1. Zn5S3SeTe (Imm2), (100) surface, 5.9 Å film: DFT (PBEsol) EA 3.76 eV